Calculations on Ti3Pd4Sb4 (I-42m) with r2SCAN meta-GGA (remark: signs depend on the cell's orientation) yield a linear electrooptic coefficient r63 (electronic only) of 0.49 pm/V and a linear electrooptic coefficient r41 (electronic only) of 0.49 pm/V.

Calculations on 15R-SiC with r2SCAN meta-GGA (remark: signs depend on the cell's orientation) yield a linear electrooptic coefficient r51 (electronic only) of 0.53 pm/V, a linear electrooptic coefficient r13 (electronic only) of 0.55 pm/V, a linear electrooptic coefficient r33 (electronic only) of -0.89 pm/V and a linear electrooptic coefficient r22 (electronic only) of -0.15 pm/V.

Calculations on ordered ZnGe0.5Si0.5N2 (P2_1) with r2SCAN meta-GGA (remark: signs depend on the cell's orientation) yield a linear electrooptic coefficient r43 (electronic only) of 0.35 pm/V, a linear electrooptic coefficient r22 (electronic only) of -0.58 pm/V, a linear electrooptic coefficient r61 (electronic only) of 0.27 pm/V, a linear electrooptic coefficient r12 (electronic only) of 0.28 pm/V, a linear electrooptic coefficient r41 (electronic only) of -0.09 pm/V and a linear electrooptic coefficient r63 (electronic only) of -0.09 pm/V.

Calculations on chalcopyrite CuAlSe2 (I-42d) with r2SCAN meta-GGA (remark: signs depend on the cell's orientation) yield a linear electrooptic coefficient r41 (electronic only) of -0.16 pm/V and a linear electrooptic coefficient r63 (electronic only) of -0.16 pm/V.

Calculations on chalcopyrite BeSiN2 with r2SCAN meta-GGA (remark: signs depend on the cell's orientation) yield a linear electrooptic coefficient r41 (electronic only) of -0.36 pm/V and a linear electrooptic coefficient r63 (electronic only) of -0.37 pm/V.

Calculations on MgBeS2 (I-42d) with r2SCAN meta-GGA (remark: signs depend on the cell's orientation) yield a linear electrooptic coefficient r41 (electronic only) of -0.43 pm/V and a linear electrooptic coefficient r63 (electronic only) of -0.43 pm/V.

Calculations on alpha-cristobalite AlPO4 with r2SCAN meta-GGA (remark: signs depend on the cell's orientation) yield a linear electrooptic coefficient r41 (electronic only) of -0.09 pm/V, a linear electrooptic coefficient r52 (electronic only) of -0.09 pm/V and a linear electrooptic coefficient r63 (electronic only) of -0.09 pm/V.

With r2SCAN meta-GGA, we obtain for CuAlSeS (I2_12_12_1) (remark: signs depend on the cell's orientation) a linear electrooptic coefficient r41 (electronic only) of -0.23 pm/V, a linear electrooptic coefficient r52 (electronic only) of -0.23 pm/V and a linear electrooptic coefficient r63 (electronic only) of -0.23 pm/V.